First-principles data

[r2SCAN+rVV10] C20H32O2Si4 (space group P-1): m_e* at 10° from [101] = 12 m0, m_e* (25° from a*) = 16 m0, m_e* at 19° from b = 39 m0
[r2SCAN meta-GGA] ScCm2NbO7 (space group Imma): NN Nb–O separation = 1.98 Å, NN Sc–O separation = 2.10 Å, Cm–O nearest-neighbor distance = 2.25 Å